Calculated properties

A Pt substitutional on In in zinc blende InP [F-43m] (charge +1, spin 1, about Cs symmetry, nucleus: Pt with 4 P at 2.32 to 2.36 Å, part of the defect and with the most spin) was studied in r2SCAN on HSE06 geometries (remark: the ground state is unsure), where its net spin on the atom (in its Voronoi cell) equals 0.561 electrons.
Substitutional Se neighboring substitutional Te in c-Si (charge +1, spin 1/2, about C3v symmetry, nucleus: Te with 3 Si at 2.57 Å, part of the defect, 4.08 Å from the atom with the most spin) was studied in HSE06 hybrid DFT (remark: probably depends on the cell's size; sensitive to the k-mesh), where its net spin on the atom (in its Voronoi cell) equals 0.011 electrons, its net s spin on the atom (in its PAW sphere) equals 0.006 electrons, its net p spin on the atom (in its PAW sphere) equals -0.002 electrons and its net d spin on the atom (in its PAW sphere) equals 0.002 electrons.
Within r2SCAN on HSE06 geometries, a Ba substitutional on Hf neighboring a S substitutional on O in baddeleyite-type HfO2 (charge -1, spin 1/2, on the O site with 3 Hf at a mean 2.08 Å, about C1 symmetry, nucleus: Hf with 7 O at 2.05 to 2.29 Å, 3.39 Å from the atom with the most spin) (remark: this charge is never the stable one) is found to have a net spin on the atom (in its Voronoi cell) of -0.004 electrons.
Within r2SCAN on HSE06 geometries, a C-on-Si antisite neighboring a Ga substitutional on Si in 4H-SiC (4H polytype, charge 0, spin 1/2, on the hexagonal site of Si and the quasi-cubic site of Si, about Cs symmetry, nucleus: C with 3 Si at 1.85 to 1.88 Å and 1 Ga at 1.98 Å, 3.28 Å from the atom with the most spin, mean of 2 alike) is found to have a net spin on the atom (in its Voronoi cell) of 0.065 electrons.
Within HSE06 hybrid DFT, a Tc substitutional on Sn in rutile SnO2 (charge +2, spin 1/2, about D2h symmetry, nucleus: Sn with 6 O at 2.04 to 2.17 Å, 3.76 Å from the atom with the most spin, mean of 4 alike) is found to have a net spin on the atom (in its Voronoi cell) of 0.003 electrons, a net s spin on the atom (in its PAW sphere) of 0.001 electrons, a net p spin on the atom (in its PAW sphere) of 0.002 electrons and a net d spin on the atom (in its PAW sphere) of 0.002 electrons.
Within HSE06 hybrid DFT, a B substitutional on Si neighboring a S substitutional on O in quartz (SiO2) [P3221] (charge 0, spin 1/2, about C1 symmetry, nucleus: Si with 3 O at 1.61 Å and 1 S at 2.09 Å, 2.09 Å from the atom with the most spin) is found to have a net spin on the atom (in its Voronoi cell) of 0.009 electrons, a net s spin on the atom (in its PAW sphere) of -0.003 electrons, a net p spin on the atom (in its PAW sphere) of -0.006 electrons and a net d spin on the atom (in its PAW sphere) of 0.002 electrons.
Within HSE06 hybrid DFT, a F substitutional on O neighboring a Ti substitutional on Hf in ordered Hf0.5Zr0.5O2 [Pc] (polar orthorhombic phase, Hf and Zr in alternate (001) planes, charge 0, spin 1/2, on the O site with 2 Hf and 1 Zr at a mean 2.11 Å, about C1 symmetry, nucleus: Hf with 7 O at 2.02 to 2.29 Å, 3.72 Å from the atom with the most spin) is found to have a net spin on the atom (in its Voronoi cell) of 0.001 electrons and a net d spin on the atom (in its PAW sphere) of 0.001 electrons.
Se on O's site in beta-Ga2O3 [C2/m] (charge +3, spin 1/2, on the O site with 3 Ga at a mean 1.91 Å, about C1 symmetry, nucleus: Se with 1 O at 1.78 Å and 3 Ga at 2.51 to 2.89 Å, part of the defect and with the most spin) was studied in PBEsol on HSE06 geometries (remark: this charge is never the stable one), where its net spin on the atom (in its Voronoi cell) equals 0.500 electrons.
Within r2SCAN on HSE06 geometries, a Li substitutional on Ga neighboring a Sc substitutional on Ga in wurtzite GaN (charge -1, spin 1/2, about C1 symmetry, nucleus: Sc with 4 N at 1.99 to 2.11 Å, part of the defect, 4.65 Å from the atom with the most spin) is found to have a net spin on the atom (in its Voronoi cell) of 0.003 electrons.
A Fe substitutional on La in A-type La2O3 (charge +3, spin 2, about C1 symmetry, nucleus: Fe with 4 O at 1.70 to 1.73 Å, part of the defect and with the most spin) was studied in r2SCAN on HSE06 geometries (remark: this charge is never the stable one; a lower, rearranged state exists), where its net spin on the atom (in its Voronoi cell) equals 2.330 electrons.
Within PBEsol on HSE06 geometries, a Fe interstitial defect in zinc blende GaAs (charge +1, spin 3/2, about C3v symmetry, nucleus: Fe with 4 Ga at 2.56 to 2.62 Å and 6 As at 2.78 to 2.89 Å, part of the defect and with the most spin) is found to have a net spin on the atom (in its Voronoi cell) of 2.672 electrons.
A B substitutional on Si neighboring a C substitutional on N in sinoite (Si2N2O) (charge -1, spin 1/2, about C1 symmetry, nucleus: Si with 1 O at 1.63 Å and 3 N at 1.70 to 1.74 Å, 4.2 Å from the atom with the most spin) was studied in DD-PBE0 on HSE06 geometries, where its net spin on the atom (in its Voronoi cell) equals 0.003 electrons.
A Hf substitutional on Al neighboring a Zr substitutional on Al in wurtzite AlN (charge -1, spin 1/2, about Cs symmetry, nucleus: Hf with 5 N at 2.08 to 2.86 Å, part of the defect, 2.78 Å from the atom with the most spin) was studied in HSE06 hybrid DFT, where its net spin on the atom (in its Voronoi cell) equals 0.196 electrons, its net s spin on the atom (in its PAW sphere) equals 0.001 electrons, its net p spin on the atom (in its PAW sphere) equals 0.011 electrons and its net d spin on the atom (in its PAW sphere) equals 0.083 electrons.
An Os substitutional on Ti in rutile (TiO2) (charge -1, spin 1/2, about C2h symmetry, nucleus: Ti with 6 O at 1.93 to 2.03 Å, 3.58 Å from the atom with the most spin, mean of 4 alike) was studied in HSE06 hybrid DFT, where its net spin on the atom (in its Voronoi cell) equals 0.011 electrons and its net d spin on the atom (in its PAW sphere) equals 0.011 electrons.
Substitutional Ga neighboring a single vacancy in diamond-cubic Ge (at the measured lattice, charge 0, spin 1/2, about Cs symmetry, nucleus: Ga with 3 Ge at 2.42 to 2.43 Å, part of the defect, 3.98 Å from the atom with the most spin) was studied in r2SCAN on HSE06 geometries (remark: sensitive to the k-mesh), where its net spin on the atom (in its Voronoi cell) equals 0.001 electrons.
Hg on Si's site in beta-Si3N4 [P63/m] (charge 0, spin 1, about Cs symmetry, nucleus: Si with 4 N at 1.71 to 1.74 Å, 4.19 Å from the atom with the most spin, mean of 2 alike) was studied in PBEsol on HSE06 geometries, where its net spin on the atom (in its Voronoi cell) equals 0.003 electrons.
Within r2SCAN on HSE06 geometries, a P substitutional on Si in zircon-type ZrSiO4 (charge 0, spin 1/2, about Cs symmetry, nucleus: O with 1 Si at 1.61 Å and 2 Zr at 2.19 Å, 2.19 Å from the atom with the most spin) (remark: this charge is never the stable one) is found to have a net spin on the atom (in its Voronoi cell) of 0.030 electrons.
An Os substitutional on Ge in argutite (GeO2) (charge +1, spin 3/2, about D2h symmetry, nucleus: Os with 6 O at 1.93 to 1.94 Å, part of the defect and with the most spin) was studied in HSE06 hybrid DFT (remark: the ground state is unsure), where its net spin on the atom (in its Voronoi cell) equals 2.064 electrons, its net s spin on the atom (in its PAW sphere) equals 0.121 electrons, its net p spin on the atom (in its PAW sphere) equals 0.016 electrons, its net d spin on the atom (in its PAW sphere) equals 2.099 electrons and its net f spin on the atom (in its PAW sphere) equals -0.023 electrons.
Within DD-PBE0 on HSE06 geometries, N on O's site next to P on Si's site in HfSiO4 [I41/amd] (charge +1, spin 1/2, about Cs symmetry, nucleus: Si with 4 O at 1.62 to 1.63 Å, 4.05 Å from the atom with the most spin) is found to have a net spin on the atom (in its Voronoi cell) of 0.000 electrons.
Hf on In's site next to Zn on In's site in bixbyite In2O3 [Ia-3] (charge +1, spin 1/2, on the In site with 6 O at a mean 2.19 Å and the In site with 6 O at a mean 2.19 Å, about C1 symmetry, nucleus: Hf with 6 O at 2.04 to 2.20 Å, part of the defect, 5.07 Å from the atom with the most spin) was studied in r2SCAN on HSE06 geometries (remark: a lower, rearranged state exists), where its net spin on the atom (in its Voronoi cell) equals -0.001 electrons.
A Nb substitutional on Zr neighboring a Sr substitutional on Zr in monoclinic ZrO2 (charge -2, spin 1/2, about C1 symmetry, nucleus: Zr with 7 O at 2.06 to 2.27 Å, 3.41 Å from the atom with the most spin) was studied in DD-PBE0 on HSE06 geometries, where its net spin on the atom (in its Voronoi cell) equals 0.008 electrons.
Within HSE06 hybrid DFT, a Pt substitutional on Ga in zinc blende GaP (charge -2, spin 1/2, about Cs symmetry, nucleus: P with 4 Ga at 2.36 to 2.38 Å, 6.03 Å from the atom with the most spin) is found to have a net spin on the atom (in its Voronoi cell) of 0.014 electrons, a net s spin on the atom (in its PAW sphere) of 0.002 electrons and a net p spin on the atom (in its PAW sphere) of 0.007 electrons.
Within HSE06 hybrid DFT, Ca on Y's site next to Ca on Y's site in cubic Y2O3 [Ia-3] (charge -1, spin 1/2, on the Y site with 6 O at a mean 2.28 Å and the Y site with 6 O at a mean 2.28 Å, about C1 symmetry, nucleus: Y with 6 O at 2.25 to 2.29 Å, 2.29 Å from the atom with the most spin) (remark: this charge is never the stable one) is found to have a net spin on the atom (in its Voronoi cell) of -0.011 electrons, a net s spin on the atom (in its PAW sphere) of -0.002 electrons, a net p spin on the atom (in its PAW sphere) of -0.007 electrons, a net d spin on the atom (in its PAW sphere) of -0.013 electrons and a net f spin on the atom (in its PAW sphere) of 0.001 electrons.